Ir₂P on Ga₂AsSb(001) / DFT-r2SCAN / interfacial energy: 0.90 J/m²
1L WS₂/a-Mg₂Sc₂O₅ interface / DFT-r2SCAN (remark: a learned potential made the glass; this method failed its lab check) / gate insulator density ρ_ins: 3.302 g/cm^3 / insulator ε∞: 3.541
trigonal Ni₂In₃(101̄0) on a cubic ZnSe(110) substrate / r2SCAN+rVV10 / shortest interatomic distance across the interface: 2.34 Å / dipole-induced potential shift at the interface: -0.49 eV
Pt₃Sn on AlSb(110) / DFT-r2SCAN / interfacial energy: -0.85 J/m²
Ti₂In₅ on 6H-SiC(0001) / DFT-r2SCAN / interfacial energy: 1.47 J/m²
rhombohedral Bi₂Te₂Se(0001) on top of orthorhombic La₃TaO₇(110) / r2SCAN+rVV10 with HSE06 band edges / ΔEv (Bi₂Te₂Se relative to La₃TaO₇): 0.99 eV
orthorhombic FeSe₂(010) on an orthorhombic Sr₂SnS₄(010) substrate / r2SCAN+rVV10 / interfacial work of separation: 0.54 J/m² / shortest interatomic distance across the interface: 2.35 Å / dipole-induced potential shift at the interface: 1.47 eV
ScN(001) with an Ir(111) overlayer / r2SCAN+rVV10 with HSE06 band edges / Schottky barrier to the conduction band: 0.08 eV
monoclinic Y₂SiO₅(201̄) on top of hexagonal WSe₂(0001) / r2SCAN+rVV10 with HSE06 band edges / ΔEv (Y₂SiO₅ relative to WSe₂): -2.12 eV / ΔEc (Y₂SiO₅ relative to WSe₂): 3.02 eV
TaFeSe₃ in bilayer form / r2SCAN+rVV10 (remark: this method failed a lab check: work of separation) / work of adhesion: 0.315 J/m²
β-Al₁.₂₅In₀.₂₅Ga₀.₅O₃/β-Ga₂O₃ heterojunction, pseudomorphic on β-Al₁.₂₅In₀.₂₅Ga₀.₅O₃(010) / a dielectric-dependent hybrid+SOC / ΔEc (β-Ga₂O₃ relative to β-Al₁.₂₅In₀.₂₅Ga₀.₅O₃): -0.747 eV / calculated band gap Eg of β-Al₁.₂₅In₀.₂₅Ga₀.₅O₃: 6.031 eV / calculated band gap Eg of β-Ga₂O₃: 5.152 eV
cubic RhSi(110) on a cubic GaAs(110) substrate / r2SCAN+rVV10 / shortest interatomic distance across the interface: 2.34 Å / dipole-induced potential shift at the interface: 0.52 eV
F-43m InP(110) on I-42d CuAlTe2(110) / DFT-HSE06 (remark: this method missed its lab check) / ΔEc (InP relative to CuAlTe₂): -1.24 eV
β-Al₀.₇₅In₀.₂₅GaO₃/β-Al₀.₇₅Ga₁.₂₅O₃ heterojunction, pseudomorphic on β-Ga₂O₃(010) / a dielectric-dependent hybrid+SOC / ΔEc (β-Al₀.₇₅Ga₁.₂₅O₃ relative to β-Al₀.₇₅In₀.₂₅GaO₃): 0.241 eV / calculated band gap Eg of β-Al₀.₇₅In₀.₂₅GaO₃: 5.541 eV / calculated band gap Eg of β-Al₀.₇₅Ga₁.₂₅O₃: 5.781 eV
Si/a-Tm₂O₃ interface / DFT-r2SCAN (remark: a learned potential made the glass; this method failed its lab check) / gate insulator density ρ_ins: 8.942 g/cm^3 / insulator ε∞: 3.737
amorphous SiO₂/largely crystalline HfO₂ with an oxide layer whose cations are 75% Ce and 25% V / r2SCAN with HSE06's opening (remark: a learned potential made the glass) / calculated band gap of the slab: 2.656 eV